Simulation summary

| Formula | Case | Functional | Remark | Result |
|---|---|---|---|---|
| Ge–Si oxidation reaction between HO2⁻ and the GeH2(SiH3)–SiH3 molecular cluster model of SiGe in aqueous solution | 3 further explicit waters, etchant at 1 mol/L, multistep oxidation | DLPNO-CCSD(T)/CBS//B3LYP-D4 plus ωB97M-V/SMD solvation | this method missed its lab check; ωB97M-V's barriers for Ge and SiGe are far above those from measured etch rates | Gibbs energy barrier at 25 °C (largest rise from the reactants or any minimum reached first) 38.1 kJ/mol; log10 of the Eyring rate per bond in s⁻¹ (25 °C, 1 mol/L of etchant) 6.1 |
| breaking of the Si–F bond in Si(OH)F2-F by aqueous OH⁻ | 3 further explicit waters, etchant at 1 mol/L, an alternative to the lowest path found, associative path | r²SCAN-D4/SMD//B3LYP-D4 | this method missed its lab check | Gibbs energy barrier at 25 °C (largest rise from the reactants or any minimum reached first) 42.3 kJ/mol |
| aqueous-phase scission by HF2⁻ of the Si–O linkage in the Si(OH)3–OB(OH)3⁻ cluster representing borosilicate glass | 3 further explicit waters, etchant at 1 mol/L, associative path | r²SCAN-D4/SMD//B3LYP-D4 | this method missed its lab check; continuum solvation is poor at so high a charge | Gibbs energy barrier at 25 °C (largest rise from the reactants or any minimum reached first) 52.9 kJ/mol; log10 of the Eyring rate per bond in s⁻¹ (25 °C, 1 mol/L of etchant) 3.5 |
| the aqueous cleavage of the Ga-P bond of Ga(OH)2(H2O)-PH2 (a cluster model of GaP) by acid hydrolysis with H3O⁺ | no further explicit waters, etchant at 1 mol/L, hydrolysis | ωB97M-V/SMD//B3LYP-D4 | this method missed its lab check; the metal has fewer neighbors than in many solids, so may react far more easily than its film; the metal may hold too few waters; with so few waters the separated reactants lie too high, so the etchant seems too reactive; ωB97M-V's barriers on metals are below measured ones | Gibbs energy barrier at 25 °C (largest rise from the reactants or any minimum reached first) 84.6 kJ/mol; log10 of the Eyring rate per bond in s⁻¹ (25 °C, 1 mol/L of etchant) -2.0 |